hybrid DFT (HSE06) gives a missing As atom (V_As) in zinc-blende GaAs (charge 0, spin 1/2, about Cs symmetry, nucleus: As with 4 Ga at 2.44 to 2.51 Å, 5.99 Å from the atom with the most spin, mean of 2 alike) (remark: this charge is never the stable one; the isotropic part lacks core polarization; in a test radical the isotropic part was over 25% off the all-electron value) a Fermi contact hyperfine constant of ⁷⁵As of 114 MHz and a ⁷⁵As anisotropic hyperfine constant b (A∥ = a + 2b) of 7.28 MHz.